Simulation summary

Q: What does LAK on r²SCAN geometries give for GaAs (F-43m) with Ca on 1.56% of the Ga sites (3.4×10²⁰ cm⁻³) (periodic array of neutral dopants, at the undoped r2SCAN lattice, no spin-orbit coupling) (remark: not checked against measurements)?
A: The number of free holes per dopant is 1.

Q: What does r2SCAN give for AlP:Zn (F-43m, [Zn] = 1.5×10²¹ cm⁻³, 6.25% of the Al sublattice) (neutral dopants arranged periodically, fixed undoped r2SCAN cell, without spin-orbit interaction) (remark: not checked against measurements)?
A: The number of free holes per dopant is 1.

Task: estimate the TASK on r²SCAN geometries result for Li-doped ZnTe (F-43m, 5.6×10²⁰ cm⁻³, 3.12% of Zn sites substituted) (neutral dopants in a periodic supercell, lattice constants fixed at the undoped r2SCAN+rVV10 values, without SOC) (remark: not checked against measurements).
Answer: number of free holes per dopant 1

Q: What does HSE06 on r²SCAN geometries give for InAlP2:Zn (P-4m2, 12.5% of Al sites, [Zn] = 1.4×10²¹ cm⁻³) (atomically ordered alloy, neutral dopants on a regular lattice, r2SCAN cell of the dopant-free crystal, SOC off) (remark: not checked against measurements)?
A: The number of free holes per dopant is 1 and the calculated band gap of the undoped host is 2.265 eV.

Task: estimate the HSE06 on r²SCAN geometries result for GaAlAs2:C (P-4m2, 6.25% of As sites, [C] = 1.4×10²¹ cm⁻³) (atomically ordered alloy, neutral dopants on a regular lattice, r2SCAN cell of the dopant-free crystal, SOC off) (remark: not checked against measurements).
Answer: number of free holes per dopant 1 and calculated band gap of the undoped host 1.824 eV

Q: What does TASK on r²SCAN geometries give for Si3Ge (P-4m2) with In on 0.521% of the Si sites (1.9×10²⁰ cm⁻³) (ordered alloy, periodic array of neutral dopants, site beside 2 Si and 2 Ge, at the undoped r2SCAN lattice, site symmetry mm2, no spin-orbit coupling) (remark: not checked against measurements; another form is close in energy, and other methods may prefer it)?
A: The number of free holes per dopant is 1.

Q: What does LAK on r²SCAN geometries give for V-doped SiGe (F-43m, 7.3×10²⁰ cm⁻³, 3.12% of Ge sites substituted) (atomically ordered alloy, neutral dopants on a regular lattice, r2SCAN cell of the dopant-free crystal, SOC off) (remark: not checked against measurements)?
A: The number of free holes per dopant is 1.

Task: estimate the TASK on r²SCAN+rVV10 geometries result for HfS2 (P-3m1) with P on 5.56% of the S sites (1.7×10²¹ cm⁻³) (bulk layered structure, periodically repeated neutral impurities, r2SCAN+rVV10 lattice of the pure host, spin-orbit coupling not included) (remark: not checked against measurements; one dopant per cell can't show mixed charge states).
Answer: number of free holes per dopant 1

Q: What does LAK on r²SCAN geometries give for InAlP2 (P-4m2) with Cd on 6.25% of the In sites (6.8×10²⁰ cm⁻³) (ordered alloy, periodic array of neutral dopants, at the undoped r2SCAN lattice, no spin-orbit coupling) (remark: not checked against measurements)?
A: The number of free holes per dopant is 1.

Q: What does HSE06 on r²SCAN geometries give for P-doped ZnSe (F-43m, 6.9×10²⁰ cm⁻³, 3.12% of Se sites substituted) (neutral dopants arranged periodically, fixed undoped r2SCAN cell, without spin-orbit interaction) (remark: not checked against measurements)?
A: The number of free holes per dopant is 1 and the calculated band gap of the undoped host is 2.381 eV.

Task: estimate the HSE06 on r²SCAN geometries result for CdTe (F-43m) with P on 6.25% of the Te sites (9.0×10²⁰ cm⁻³) (periodic array of neutral dopants, at the undoped r2SCAN+rVV10 lattice, no spin-orbit coupling) (remark: not checked against measurements).
Answer: number of free holes per dopant 1 and calculated band gap of the undoped host 1.541 eV

Task: estimate the HSE06 on r²SCAN geometries result for diamond-structure Ge (Fd-3m) in which Zn replaces 1.56% of the atoms (N_Zn = 6.8×10²⁰ cm⁻³) (neutral dopants in a periodic supercell, undoped r2SCAN lattice parameters, without SOC, CBM taken at L) (remark: not checked against measurements).
Answer: number of free holes per dopant 2